DFT results

We ran r2SCAN+rVV10 on Ba2GeTe5 [Cm] (at 300 K) and found that its third-order anharmonic force in classically sampled thermal configurations as a percent of the harmonic force is 24, its four-phonon scattering as a percentage of all scattering of heat-carrying phonons is 16 and its off-diagonal contribution to lattice thermal conductivity in percent is 33. When ErBi2O4I [#123] (temp. 600 K) is calculated with DFT (r2SCAN), the third-order anharmonic force in classically sampled thermal configurations as a percent of the harmonic force is 22, the four-phonon scattering as a percentage of all scattering of heat-carrying phonons is 17 and the off-diagonal contribution to lattice thermal conductivity in percent is 13. When Gd3MnAlS7 [#173] is calculated with r2SCAN and HSE06, the elastic tensor component C11 is 112 GPa, the elastic tensor component C12 is 34.2 GPa, the elastic tensor component C13 is 45.2 GPa, the elastic tensor component C33 is 94.5 GPa and the elastic tensor component C44 is 41.3 GPa. We ran r2SCAN+rVV10 on KNaTe [Pnma] and found that its RMS atomic displacement (K, a axis, 298 K) is 0.154 Å, its root-mean-square displacement of potassium atoms along b at 298 K is 0.154 Å, its rms displacement of K along c at 298 K is 0.170 Å, its RMS atomic displacement (Na, a axis, 298 K) is 0.164 Å, its root-mean-square displacement of sodium atoms along b at 298 K is 0.148 Å and its rms displacement of Na along c at 298 K is 0.149 Å. When RbKS [#62] is calculated with r2SCAN+rVV10, the mean Rb on-site force constant is 25 N/m, the mean K on-site force constant is 41 N/m and the mean S on-site force constant is 50 N/m. We ran r2SCAN+rVV10 on ordered Hg0.5Cd0.5Te [#156] and found that its phonon band center is 92 1/cm, its Debye temperature from the first moment of the phonon density of states is 177 K, its largest gap in the vibrational density of states (VDOS) is 0 1/cm, its energy of zero-point lattice vibrations is 17.1 meV atom⁻¹ and its specific heat c_v at 298 K is 0.172 J/(g K). When Ba3Rh2WO9 [#194] is calculated with DFT (r2SCAN), the static k value is 19.8. We ran r2SCAN+rVV10 on HgIn4P4S [#160] (temp. 300 K) and found that its third-order anharmonic force in classically sampled thermal configurations as a percent of the harmonic force is 19, its four-phonon scattering as a percentage of all scattering of heat-carrying phonons is 26 and its off-diagonal contribution to lattice thermal conductivity in percent is 1. When conduction-band electrons in LiGe2N3 [#36] is calculated with HSE06+SOC, the S at carrier concentration 1e+18 cm⁻³ and T = 600 K is -436 uV/K, the S at carrier concentration 1e+19 cm⁻³ and T = 600 K is -243 uV/K and the S at carrier concentration 1e+20 cm⁻³ and T = 600 K is -87 uV/K. We ran PBEsol+SOC on Y2Cu2Te [#187] and found that its plasma energy ħω_p along a is 3.7 eV and its ω_p (E ∥ c) is 2.2 eV. When CaVF5 [#15] is calculated with r2SCAN+U and HSE06, the ε_∞ is 2.13, the ε_ion is 4.15, the optical refractive index is 1.46, the birefringence is 0.044, the below-gap reflectance is 0.035 and the electronic dipole polarizability is 6.61 Å³ per formula unit. When holes in LaYCu2O2Te2 [P4mm] is calculated with r2SCAN+SOC, the maximum PF/τ at 300 K with a Seebeck coefficient of at least 100 μV/K in magnitude is 5.1 ×10¹⁰ W/(m K² s) and the maximum PF/τ at 600 K with a Seebeck coefficient of at least 100 μV/K in magnitude is 20 ×10¹⁰ W/(m K² s).